Simulation summary

Au2SnS2Se in Cmc2_1, #36 by PBEsol+U (remark: doubtful) → me* 0.35 m₀
Cd6InSb in I4/mmm by HSE06 hybrid DFT → E_f 0.06 eV atom⁻¹